Computed values

## polar orthorhombic hafnium oxide (Pca21), Mg–Si complex (MgHf–SiHf), charge -3, spin 1/2, about C1 symmetry, nucleus: O with 3 Hf at 2.04 to 2.14 Å, 2.82 Å from the atom with the most spin
r²SCAN on HSE06 geometries results
remark: the electron may be partly the host's own
¹⁷O CQ: 1.60 MHz
Voronoi spin population of the atom: 0.038 electrons

## adsorbed CH3 on the iridium (211) surface already bearing 1.6 methylcyclopentadienyl groups per square nanometer, 1.82 nm² cell
r²SCAN+rVV10//rev-vdW-DF2 results
remark: the same calculation in rev-vdW-DF2 missed its lab check on clean surfaces; the clean surface's cell may differ in width
change in adsorption energy relative to the clean surface (positive = weaker binding): 0.11 eV

## zinc oxide, interstitial C (C_i), charge +1, 1 unpaired electron, no free-carrier scattering, 1e20 defects/cm³
PBEsol (partly with r²SCAN force constants) + T-matrix and Boltzmann transport results
remark: the same calculation in r2SCAN missed its lab check on dopants that give free carriers; the defect's scattering is probably a little low; leaves out scattering by the defect's spin or reorientation; from a small supercell, whose images affect the defect strongly; rough, as an atom is too loosely held to be harmonic
mean defect-induced phonon scattering rate at 1.5 THz: 7.7 ns⁻¹
mean defect-induced phonon scattering rate at 2 THz: 57 ns⁻¹
mean defect-induced phonon scattering rate at 3 THz: 67 ns⁻¹
mean defect-induced phonon scattering rate at 4 THz: 59 ns⁻¹

## Mg_3 on bare Si(100)-p(2×2) featuring buckled surface dimers, no passivation, lowest form found, unreacted with the surface
GGA-PBEsol results
remark: the same calculation in r2SCAN+rVV10 missed its lab check; may include a change of the surface itself; a cluster fell apart in this method; the heaped form may be barely stable, or a saddle
cluster binding energy per atom vs. separated adatoms on the surface (positive = bound): 0.01 eV
dissociation energy for loss of one atom as an isolated adatom: 0.11 eV

## Ga2O3 in the amorphous state, O atom (bonded to 3 Ga; 3.63 Å from the defect) at an O vacancy holding two H (charge +2; as one H on metal and a hydroxyl; the missing O was bonded to 3 Ga; nearest metals Ga at 1.9 Å, Ga at 2.3 Å, Ga at 2.5 Å, Ga at 2.7 Å and Ga at 2.9 Å)
r²SCAN results
remark: not checked against measurements; a learned potential made the glass; without the cell's charged background, about 0.2 eV higher per unit of positive charge; with the core hole its sign may differ
O 1s binding energy shift without final-state effects, relative to the O average in the defect-free film: 0.40 eV
initial-state chemical shift of the O 1s XPS binding energy from the same atom's defect-free value: -0.03 eV

## Al(C2H5)3* on Al/Ir-terminated IrAl(110) precovered with 2.9 CH2CHCH2/nm², 1.02 nm² cell
optB88-vdW//rev-vdW-DF2 results
remark: the same calculation in rev-vdW-DF2 missed its lab check on clean surfaces; an adsorbed state may be short-lived; it may split as it lands; a bond is so stretched that an adsorbate may be little more than its pieces
change in adsorption energy relative to the clean surface (positive = weaker binding): 0.91 eV

## the reaction AlH(CH3)2Cl* → AlH(CH3)Cl* + CH3* on Al/Cu-terminated η2-CuAl(001) (axes b < c < a)
harmonic transition-state theory on RPBE//rev-vdW-DF2 results
log10 of the forward rate constant in s⁻¹ at 200 °C: 6.9
log10 of the forward rate constant in s⁻¹ at 300 °C: 7.7
log10 of the forward rate constant in s⁻¹ at 400 °C: 8.2
base-10 logarithm of the per-site reverse rate constant in s⁻¹ at 300 °C and unit coverages: 5.6

## ML MoS2:F (F in place of S, 1.4 per nm²), recoil ejection of MoF from the surface, kick along the outward normal to the group MoF as a whole with ligands that it shared with its neighbours, which has 5 Mo-S and 2 F-Mo bonds to the surface and whose Mo lies 1.58 Å below the highest atom, 1.40 nm² cell at 0 K
r²SCAN+rVV10 on r²SCAN geometries results
remark: not checked against measurements
frozen-geometry removal energy E_rem of neutral MoF: 12.05 eV

## C-type yttrium oxide, Al–Hf complex (AlY–HfY), charge 0, spin 1/2, on the Y site with 6 O at a mean 2.28 Å and the Y site with 6 O at a mean 2.28 Å, about C1 symmetry, nucleus: Y with 6 O at 2.30 to 2.36 Å, 3.77 Å from the atom with the most spin
r²SCAN on HSE06 geometries results
remark: hardly checked against measurements for such a metal; the orbital term is left out, and may be large; the isotropic part lacks core polarization
⁸⁹Y isotropic hyperfine coupling constant: -31.9 MHz
axial component b of the ⁸⁹Y hyperfine tensor (where A∥ = a + 2b): -3.61 MHz

## Ti(CH3)Cl3 adsorbed on Al-terminated γ-TiAl(110) precovered with 8.8 CH3 per nm², 1.37 nm² cell
rev-vdW-DF2 results
remark: the surface itself rearranges; the layer has a lower arrangement that the search missed; the search may have missed a lower arrangement of the layer; may include a further rebuilding of the surface; the layer is metastable
adsorbate net charge from Bader charge analysis: -1.57 e
change in surface work function after adsorption: -0.25 eV
ω_max of the adsorbate (harmonic): 3065 cm^-1

## tungsten mononitride (Pm-3m), Sb_i diffusion
optB86b-vdW on r²SCAN geometries results
remark: not checked against measurements
activation energy for migration in three dimensions: 4.53 eV
dissolution energy of Sb at the rate-limiting saddle point (reference: bulk antimony): 9.88 eV
energy of the true interstitial relative to the lowest-energy configuration, in which it occupies a host site: 0.83 eV
Em for the direct interstitial mechanism, solute never residing on a host site: 3.70 eV

## a-In-Zn-O (cation ratio In:Zn = 1:2), H atom (neighbours Zn at 1.72 Å (which has 4 O), Zn at 1.87 Å (3 O); nearest O at 2.65 and 2.66 Å) at an O vacancy with one H 2.9 Å away (charge -1; as H on metal; the missing O was bonded to 4 Zn; the metals nearest to the vacant site are Zn at 1.5 Å, Zn at 1.6 Å, Zn at 1.8 Å, Zn at 2.3 Å and Zn at 3.2 Å)
LAK on r²SCAN geometries results
remark: such values missed their lab check, which had only other elements; a learned potential made the glass; it may ionize in a larger cell; metals trap two of the electrons, and in HSE06 such forms are almost never as stable as charge +1
C_Q (e²qQ/h) of ²H: 0.044 MHz
electric-field-gradient (EFG) asymmetry η: 0.34

## bare (110)-oriented molybdenum surface, surface Mo atom (bonded to 10 Mo, and to N and C of the adsorbate; 0.1 Å above the adsorbate-free surface's top heavy atom) beside reacted SiH2(NEt2)2 (split into C8H21N2Si (on Mo) and H (on Mo)), coverage 0.65 per nm²
r²SCAN ΔSCF on r²SCAN+rVV10 geometries results
remark: its lab check passed, but had no case like this; other products may be lower
Mo 3d5/2 core-level binding energy relative to EF (calibrated against one experimental peak): 227.91 eV
binding energy offset of the molybdenum 3d5/2 photoemission peak from the substrate's own peak: 0.01 eV
Mo 3d5/2 BE shift from the substrate line (initial-state part only): 0.16 eV
final-state relaxation term in BE(Mo 3d5/2) − BE(substrate Mo 3d5/2): -0.15 eV

## TiSi2(001) (Strukturbericht C54, clean surface), C atom (bonded to H, 2 C and Zr; one of 5 alike) of intact adsorbed ZrCp(NMe2)3, coverage 0.64 per nm²
r²SCAN ΔSCF on r²SCAN+rVV10 geometries results
remark: not checked against measurements; the thin slab distorts; the surface is metastable, as it has a lower form; at best metastable, as a reacted form is lower; a charge-transfer final state, so the main line may lie higher
core-level C 1s binding-energy shift (relative to C bonded to H, 2 C and Zr in gaseous ZrCp(NMe2)3, after adding the adsorbate-free surface's work function): -0.79 eV
final-state (screening) part of the C 1s shift (relative to C bonded to H, 2 C and Zr in gaseous ZrCp(NMe2)3, after adding the adsorbate-free surface's work function): -1.70 eV

## reaction Ru(dmbd)(CO)3(g) + 5 O3(g) → Ru(s) + 9 CO2(g) + 5 H2(g), dmbd: 2,3-dimethylbutadiene
ωB97M(2) with measured sublimation enthalpies results
remark: the same calculation in ωB97M-V missed its lab check
enthalpy change of the reaction at 298 K: -40.16 eV

## reaction 2 Ni(dmap)2(g) + SiH2I2(g) → Ni2Si(s) + 2 Hdmap(g) + 2 CH3N(CH3)CH2C(CH3)O(g) + H2(g) + I2(g), Hdmap: 1-dimethylamino-2-propanol, dmap: 1-dimethylamino-2-propoxide
optB88-vdW//rev-vdW-DF2 results
remark: this method missed its lab check, putting depositions too far uphill
ZPE-uncorrected reaction energy (electronic energies only): 0.27 eV
reaction free energy ΔG(T = 200 °C, pi = 1 bar for each gas): -2.77 eV
reaction free energy ΔG(T = 300 °C, pi = 1 bar for each gas): -3.35 eV
reaction free energy ΔG(T = 400 °C, pi = 1 bar for each gas): -3.94 eV

## CoSi2 (Fm-3m), randomly placed Sn atoms on Si sites, 2.9 per 100 lattice sites, or 4% of the Si sites, atoms at rest, averaged over directions
PBEsol + Kubo-Greenwood results
remark: the extrapolation to zero broadening is over 20% unsure
residual resistivity ρ0: 4.1 uOhm cm
residual resistivity per unit defect concentration: 1.4 μΩ cm per % of sites

## a 5-atom Mo cluster on bare monoclinic ZrO2(-111)
r²SCAN+rVV10 results
remark: this method missed its lab check; reactions weren't searched for, so a lower one may exist
energy difference E(surface bonds broken) − E(lowest intact form): 0.04 eV

## 2H-phase WSe2 (P63/mmc) with 12.5% substitution of Re for W (dopant density 2.0×10²¹ cm⁻³), bulk layered crystal, periodic array of neutral dopants, at the undoped r2SCAN+rVV10 lattice, site symmetry mm2, no spin-orbit coupling
HSE06 on r²SCAN+rVV10 geometries results
remark: not checked against measurements; another form is close in energy, and other methods may prefer it; its carriers are neither clearly free nor bound
mean energy of the minority-spin Re d level in the conduction band above the valence band edge: 2.52 eV
lowest energy of the minority-spin Re d-like level lying in the conduction band, measured from the valence-band maximum: 2.09 eV
top of the minority-spin Re d-derived conduction-band states, measured from the valence band maximum: 2.99 eV
degree of filling of the minority-spin rhenium d impurity level lying in the conduction band: 0.0 %
Re site projection of the spin-minority Re d-derived conduction-band state: 35 %

## β-silicon nitride, Ge–P complex (GeSi–PSi), charge 0, spin 1/2, about C1 symmetry, nucleus: Si with 4 N at 1.66 to 1.74 Å, 2.99 Å from the atom with the most spin
PBEsol on HSE06 geometries results
remark: this charge is never the stable one; the isotropic part lacks core polarization
isotropic hyperfine constant a(²⁹Si): -42.8 MHz
axial component b of the ²⁹Si hyperfine tensor (A∥ = a + 2b): -3.86 MHz

## AlGa3P4 (P-43m), interstitial Cr (Cr_i), an ordered alloy
r²SCAN with HSE06 band edges results
remark: a lower state may be missing; less sure for a partly filled d or f shell; a charge may not be stable
E(2+/+) - E_VBM: 0.15 eV
E_CBM - E(2+/+): 2.13 eV

## HZO (Pc), Al–C complex (AlZr–CO), polar orthorhombic phase, Hf and Zr in alternate (001) planes, charge 0, spin 1/2, on the O site with 1 Hf and 2 Zr at a mean 2.11 Å, about C1 symmetry, nucleus: Zr with 7 O at 2.11 to 2.29 Å, 3.09 Å from the atom with the most spin
r²SCAN on HSE06 geometries results
remark: the isotropic part lacks core polarization; in a test radical the isotropic part was over 25% off the all-electron value
⁹¹Zr dipolar hyperfine term T (A∥ = a_iso + 2T): -1.13 MHz

## cadmium telluride (F-43m), Cu_i at the Te-core interstitial-type Frank partial, Burgers vector 1/3⟨111⟩, line along ⟨110⟩, fault plane (111), lowest core structure found, one defect per 18.5 Å of line
HSE06 on r²SCAN geometries results
remark: not checked against measurements
most stable charge state at the dislocation core with the Fermi level at mid-gap: 1 e
ground-state charge of the defect in bulk material away from the dislocation, EF at the middle of the band gap: 1 e

## otherwise hydrogen-covered germanium (001)-(2×1) surface, reaction SiH2CH3* + H* → SiH2* + CH4(g) (elimination from an adsorbed fragment; the group's CH3 leaves with the other site's H) at neighbouring atoms of two dimers in one row (Ge-SiH2CH3 and Ge-H), 2.56 nm² cell
RPBE//r²SCAN+rVV10 results
remark: not checked against measurements; a state with two lone dangling bonds may have a lower, spin-polarized form; its electronic state is in doubt; other bonds change too; the path's product lies well above the lowest
reaction energy to the separated products: 0.97 eV
E_des of the gaseous product: 0.03 eV

## h-BN (P63/mmc), C on N's site next to Si on B's site, at the measured lattice, charge +1, spin 1/2, about Cs symmetry, nucleus: N with 3 B at 1.43 to 1.46 Å, 2.47 Å from the atom with the most spin, mean of 2 alike
HSE results
¹⁴N isotropic hyperfine coupling constant: 2.76 MHz
¹⁴N anisotropic hyperfine constant b (A∥ = a + 2b): 1.87 MHz
e²Qq/h (¹⁴N): -0.51 MHz
EFG asymmetry (Vxx − Vyy)/Vzz: 0.45
Voronoi spin population of the atom: 0.033 electrons
s-orbital spin population in the atom's PAW sphere: 0.001 electrons

## complex of MoH(CH2CHCH2)3 with CH2CHCH2SiH2SiH3 formed when Mo(CH2CHCH2)4 and Si2H6 exchange ligands in the gas phase, singlet
r²SCAN-D4//ωB97X-D3(BJ) results
remark: not checked against measurements
enthalpy minus the summed enthalpies of the isolated reactants, all at 298 K: -19.6 kJ/mol

## a-Ga-Zn-O (cation ratio Ga:Zn = 2:1), O atom (bonded to 2 Ga and 1 Zn at 1.81 to 1.97 Å), defect-free, quenched sample 7
LAK on r²SCAN geometries results
remark: such values missed their lab check; a learned potential made the glass
C_Q (e²qQ/h) of ¹⁷O: 5.41 MHz

## the reactant complex of the gas-phase protolysis Pt(MeCp)(CH3)Cl2 + HCl → Pt(MeCp)Cl3 + CH4, singlet
PW6B95-D3(BJ)//ωB97X-D3(BJ) results
remark: not checked against measurements
enthalpy minus the summed enthalpies of the isolated reactants, all at 298 K: -33.2 kJ/mol

## rutile SnO2 (P42/mnm), Tc on Sn's site, net spin 1 μB at charge +2 and 2 μB at charge +1
HSE results
E(2+/+) - E_VBM: 0.85 eV
E_CBM - E(2+/+): 2.01 eV

## the reaction Si2Cl6* → 2 SiCl3* on Si-terminated PtSi(011) (axes b < a < c) precovered with 15.8 Si per nm², 1.58 nm² cell
rev-vdW-DF2 results
remark: this method missed its lab check on clean surfaces' barriers; the search may have missed a lower arrangement of the layer; DFT didn't follow the whole path; the clean surface's value is doubtful; it binds differently on the clean surface
difference in gas-referenced transition-state energy between the covered and clean surfaces (covered − clean): 0.11 eV

## gaseous Al2(C8H15N2)2(Et)4 in the saturated vapor over solid Al2(C8H15N2)2(Et)4 (C8H15N2 has SMILES CCC(C)N=C1CCC[N-]1), molecular crystal, space group P21/c, 2 formula units per primitive cell
r²SCAN+rVV10//rev-vdW-DF2 results
remark: the same calculation in rev-vdW-DF2 missed its lab check on differences between like compounds; melting and decomposition are ignored
mol. frac. at temp. where VP is 1 Torr: 0.00026

## hydrogen interstitial (H_i) in amorphous In-Hf oxide with In:Hf = 5:1, charge +1, as a hydroxyl whose O is bonded to In at 2.09 Å, In at 2.24 Å, with the next O 1.92 Å from H
r²SCAN results
remark: a learned potential made the glass; this method's wavenumbers just missed their lab check
calculated harmonic O-H stretch frequency: 3491 cm^-1
oxygen–hydrogen bond length: 0.976 angstrom
QB(H): 0.58 e